{"formula": "(111)-oriented CoSi2 with a bare surface ending in the atomic planes Si, Co, Si", "case": "C atom (in C4CoO4; bonded to O and Co, and to Co of the surface) of reacted Co2(CO)8 (split into 2 × C4CoO4 (on Co and Si)), areal coverage of 0.91 per square nanometer", "xc": "RPBE ΔSCF on r2SCAN+rVV10 geometries", "remark": "not checked against measurements; other products may be lower", "core-level C 1s binding-energy shift (relative to C bonded to O and Co in gaseous Co2(CO)8, after adding the adsorbate-free surface's work function) [eV]": -2.52}
{"formula": "InGaZnO4 with an amorphous structure", "case": "O atom (neighbours Ga at 1.89 Å (which has 6 O), In at 2.11 Å (5 O), In at 2.26 Å (4 O); 2.88 Å from the defect) at an O vacancy (charge 0; the missing O was bonded to 2 In and 1 Ga; nearest metals Ga at 1.7 Å, In at 1.9 Å, In at 2.7 Å, In at 3.5 Å and In at 3.6 Å)", "xc": "r²SCAN", "remark": "not checked against measurements; a learned potential made the glass; with the core hole its sign may differ", "initial-state O 1s binding-energy shift (relative to its element's mean in the defect-free film) [eV]": -0.92, "initial-state O 1s binding-energy shift (relative to the same atom without the defect) [eV]": -0.27}
{"formula": "amorphous silicon oxycarbide with 9% C and no H (modelled as Si42C10O64)", "case": "one HF molecule, at one cell's bottleneck, in a ring of 9 Si and 9 O atoms, centred 2.42 Å from the nearest atom of the undisturbed glass, closest contact H to O 1.57 Å", "xc": "r2SCAN+rVV10", "remark": "not checked against measurements; the glass is a bond-switching model; for the intact gas, which may also react with the glass", "barrier to permeation (highest point of the easiest path through the glass, relative to the free gas) [eV]": -0.22, "barrier to diffusion (highest point of the easiest path through the glass, relative to the lowest site) [eV]": 0.38, "zero-point correction to the barrier to permeation [eV]": 0.07}
{"formula": "germanium", "case": "iron interstitial defect, defect density 1e20 cm-3, +1 charge state, 3 unpaired spins, electron-phonon scattering not included", "xc": "r2SCAN + T-matrix and Boltzmann transport", "remark": "this method missed its lab check on dopants that give free carriers; leaves out scattering by the defect's spin or reorientation; rough, as its electronic state depends on the k-points; rough, as an atom is too loosely held to be harmonic", "lattice thermal conductivity at 300 K (with only the defect's force-constant change, as if it had no mass) [W/(m K)]": 35.1}
{"formula": "gaseous GaBrI", "case": "name: bromoiodogallium", "xc": "CCSD(T)//ωB97X-D3(BJ)", "remark": "not checked against measurements", "vertical ionization energy [eV]": 8.43, "adiabatic ionization energy [eV]": 7.55, "adiabatic electron affinity [eV]": 3.18}
{"formula": "adlayer of vtms on Cu(111)", "case": "1.41 nm² cell, vtms: vinyltrimethylsilane, SiC5H12", "xc": "r2SCAN+rVV10//rev-vdW-DF2", "remark": "not checked against measurements", "mean adsorption energy per adsorbate (negative if bound) (0.7 per nm²) [eV]": -0.94, "mean adsorption energy per adsorbate (negative if bound) (1.4 per nm²) [eV]": -0.93, "mean adsorption energy per adsorbate (negative if bound) (2.1 per nm²) [eV]": -0.94}
{"formula": "O_Se in free-standing monolayer 1T-SnSe2", "xc": "HSE06", "remark": "not checked against measurements", "formation energy when neutral (from O2 gas and solid Se) [eV]": -1.09}
{"formula": "the gas-phase ion-pair formation e⁻ + Nb(NtBu)F → Nb(NtBu)⁺ + F⁻ + e⁻", "xc": "r2SCAN-D4//ωB97X-D3(BJ)", "remark": "not checked against measurements", "thermochemical threshold energy at 0 K [eV]": 9.18}